## PrRh2Sn4 [Pnma]
r2SCAN results
ΔE_f: -0.66 eV per atom

## monoclinic Pt₂CaSi₃ [C2/m]
r2SCAN results
lightness in the CIE L*a*b* color space: 78
redness (a*): 0.00
b*: 4
CIELAB chroma C*: 4

## tetragonal FeMnVTi [P4mm]
r2SCAN results
shear modulus: 74.6 GPa
Young's modulus: 175 GPa
Poisson's ratio: 0.17
ρ: 6.53 g/cc
bulk modulus: 87.3 GPa
Ranganathan–Ostoja-Starzewski anisotropy index: 0.07

## orthorhombic Ga₂Sr₂Ge₃ [Cmcm]
r2SCAN results
Ge–Ge nearest-neighbor distance: 2.55 angstrom
shortest Ga–Ge distance: 2.64 angstrom
shortest Sr–Ge distance: 3.28 angstrom

## tetragonal Ga₁₀NiCoSc₂ [P4/mmm]
r2SCAN results
reflectance (λ = 450 nm): 61 %
reflectance (λ = 550 nm): 56 %
reflectance (λ = 633 nm): 57 %
reflectance (λ = 650 nm): 57 %

## orthorhombic Ni₄GeSi [Pnma]
r2SCAN results
lightness in the CIE L*a*b* color space: 79
redness (a*): 0.00
b*: 4
CIELAB chroma C*: 4

## trigonal Zn₂Au₂LaBa [P3̄m1]
r2SCAN results
bare conduction-electron plasma energy E_p: 4.17 eV
minimum unscreened plasma energy over polarizations: 2.71 eV
position of the lowest plasmon resonance: 10.58 eV
Q_LSP (−ε′/ε″) at 633 nm: 1.3
solar absorptivity of the opaque material: 32 %
daylight transmittance of a 10 nm film: 44 %

## NbCo4Cu [F-43m]
r2SCAN results
local magnetic moment on Nb: -0.56 Bohr magnetons
local magnetic moment on Co: 1.72 Bohr magnetons
local magnetic moment on Cu: -0.05 Bohr magnetons

## monoclinic MoCaO₃ [C2/c]
r2SCAN+U shifted to the HSE06 gap results
theoretical absorption edge offset above E_g: 0.11 eV
photon energy at which the direct absorption coefficient reaches 10 μm⁻¹: 1.72 eV
absorption coefficient at 589 nm from direct transitions: 38 per μm
maximum theoretical PV efficiency for a 0.5-micrometer-thick absorber (direct absorption only): 30.2 %

## Co3Ir [Pmmm]
r2SCAN results
average volume per atom: 12.0 Å^3/atom

## tetragonal In₃IrZr₁₂ [P4/mmm]
r2SCAN results
imaginary dielectric function ε_2 (interband only) at 0.5 eV: 102
imaginary dielectric function ε_2 (interband only) at 0.75 eV: 67
imaginary dielectric function ε_2 (interband only) at 1 eV: 51
imaginary dielectric function ε_2 (interband only) at 1.25 eV: 38
imaginary dielectric function ε_2 (interband only) at 1.5 eV: 29
imaginary dielectric function ε_2 (interband only) at 2 eV: 23

## tetragonal CuIrNi₂ [P4/mmm]
r2SCAN results
shortest Ni–Cu distance: 2.49 angstrom
shortest Ni–Ir distance: 2.57 angstrom

## Hf5P2Te4 [R-3m]
r2SCAN+rVV10 results
D(E_F): 0.24 per eV per atom

## tetragonal Fe₂RaSe₄ [I4/m]
r2SCAN+rVV10 results
effective mass of holes in the a–b plane: 3.3 mₑ
hole effective mass along the c axis: 0.72 mₑ

## Ca9Mn2N8 [Cm]
r2SCAN results
average volume per atom: 16.9 Å^3/atom

## LiAgInF6 [P42nm]
r2SCAN results
largest on-site spin moment (sphere-integrated): 0.59 Bohr magnetons
min E(other magnetic orders) − min E(altermagnetic orders): -11 meV per magnetic atom